Calculated properties

fluorite-type PtAl₂, -1.2% axial strain in the [001] direction
functional: PET-OMAD-S (machine-learned potential)
softest optical mode frequency at q = 0 (negative if unstable): 239.4 cm⁻¹

rhombohedral CaZrN₂ [R-3m, #166], pressurized to 12 GPa
functional: DFT-PBEsol
average volume per atom: 12.2 Å3/atom

SrMoF6 [C2/m], +0.75% biaxial strain in the (100) plane
functional: DFT-PBEsol
average volume per atom: 14.5 Å3/atom

TaAu3 [P4/mmm]
functional: DFT-PBEsol
ρph(300 K) in the ab plane: 9.085 μΩ-cm
phonon-limited resistivity along the c axis at 300 K: 16.18 μΩ-cm
electron-phonon coupling parameter: 0.364
electronic MFP λe (T = 300 K): 9.318 nm

rhombohedral Sc₂Au₃In₂ [R-3m, #166]
functional: DFT-r2SCAN
DOS near EF (about ±0.2 eV): 0.517 states/eV per atom

cubic TiNb₂V [F-43m, #216]
functional: DFT-PBEsol
DOS near EF (about ±0.2 eV): 1.889 states/eV per atom
Fermi velocity averaged over the Fermi surface: 3.563 10⁵ m/s
Drude ħω_p (rms average over x, y and z): 7.053 eV
direction-averaged ρλ: 4.074 10⁻¹⁶ Ω m²

monoclinic NaTaOCl₄ [C2, #5]
functional: DFT (LDA)
remark: without LO-TO splitting
highest-frequency Γ mode without LO–TO splitting: 547 cm⁻¹

monoclinic AgAlTeSe [Pm, #6]
functional: MS1
DOS near EF (about ±0.4 eV): 0.065 states/eV per atom
mixing energy relative to AgAlTe₂ and AgAlSe₂ in the Pmn21 structure: 15.65 meV per atom

trigonal LiAu₂ZnAl [P3m1, #156]
functional: DFT-HSE06
softest optical mode frequency at q = 0 (negative if unstable): 73.84 cm⁻¹

tetragonal LaLuCu₂O₂Te₂ [P4mm, #99]
functional: DFT-r2SCAN
softest optical mode frequency at q = 0 (negative if unstable): 36.62 cm⁻¹

tetragonal CaZnGeSe₄ [I-4, #82]
functional: mTASK
calculated smallest direct gap: 3.287 eV

trigonal Zr₃C₂ [P-3m1, #164], -0.75% (11-20) biaxial strain
functional: DFT-r2SCAN
softest optical mode frequency at q = 0 (negative if unstable): 121.1 cm⁻¹